We ran r²SCAN+rVV10 on the reaction In-O-H* + InMe3 → In-O-InMe2* + CH4 (next cycle's ligand exchange; following O-H* + InMe3 → O-InMe2* + CH4 and then O-InMe2* + H2O → O-InMe(OH)* + CH4 and then O-InMe(OH)* + H2O → O-In(OH)2* + CH4; the grafted In is bonded to one O and one OH of the surface) on α-cristobalite SiO2(101) at a hydroxyl coverage of 4.9 nm⁻² (one OH per silanol Si) (1.63 nm² cell) (remark: other bonds change too; the reference surface relaxed to a lower form; the starting fragment isn't quite the equation's) and found that its highest occupied level of the slab (after the step, with any gaseous product gone, relative to vacuum) is -6.54 eV, its lowest unoccupied level of the slab (after the step, with any gaseous product gone, relative to vacuum) is -2.55 eV and its change in the cell's outward dipole (after the step, with any gaseous product gone, from the surface before the step) is 0.21 e Å. We ran r²SCAN+rVV10 on the etch step (*N)2(*NH)Si(SH) + HF(g) + H2O(g) → (*N)2SiF(SH) + *NH2 + H2O(g) (HF breaking the Si-N back bond (to *NH), with H2O as the proton's relay) on β-Si3N4(0001) slab capped with 6.0 NH2/nm² and 6.0 NH/nm² (1.50 nm² cell) (remark: the path runs on past a lower adduct) and found that its highest occupied level of the slab (after the step, with any gaseous product gone, relative to vacuum) is -4.82 eV, its lowest unoccupied level of the slab (after the step, with any gaseous product gone, relative to vacuum) is -0.88 eV and its change in the cell's outward dipole (after the step, with any gaseous product gone, from the surface before the step) is -0.23 e Å.